Calculated properties

1. bare Ru(0001), inhibitor layer of 1-hexyne (bound by BuCCH → C6H9* + ½ H2), 1.57 nm² cell: rev-vdW-DF2//r2SCAN+rVV10 (remark: r2SCAN+rVV10 missed its lab check on layers' densities and losses) ΔE_rxn per added molecule, 4.4 → 5.1 nm⁻² -1.65 eV, ΔE_rxn per added molecule, 5.1 → 5.7 nm⁻² -1.95 eV, ΔE_rxn per added molecule, 5.7 → 6.3 nm⁻² -1.54 eV, ΔE_rxn per added molecule, 6.3 → 7 nm⁻² 1.76 eV
2. a-In–Ga–Zn–O with cation ratio In:Ga:Zn = 2:1:2, In atom (bonded to 6 O; to 5 O without the defect; 2.93 Å from the defect) at an O vacancy (charge +2; the missing O was bonded to 2 In and 2 Zn; nearest metals Zn at 1.8 Å, In at 2.3 Å, Zn at 2.9 Å, In at 2.9 Å and Zn at 3.2 Å): LAK on r2SCAN geometries (remark: such values missed their lab check, which had only other elements; a learned potential made the glass) nuclear quadrupole interaction constant C_Q(¹¹⁵In) 229 MHz